We ran HISS on silicon at the hafnium position in hafnium dioxide (space group Pca21, #29) (spin magnetic moments of 1 and 0 μB in charge states +1 and 0, respectively) (remark: such values missed their lab check) and found that its emission width at 0 K (electron capture at charge +1) is 0.56 eV.
When a defect pair of a substitutional arsenic atom and a substitutional antimony atom in elemental silicon (spin magnetic moments of 0 and 1 μB in charge states +2 and +1, respectively) is calculated with HSE06 (remark: the pair isn't bound at some charges; such values missed their lab check), the emission width at 0 K (electron capture at charge +2) is 0.06 eV and the emission width at 0 K (hole capture at charge +1) is 0.12 eV.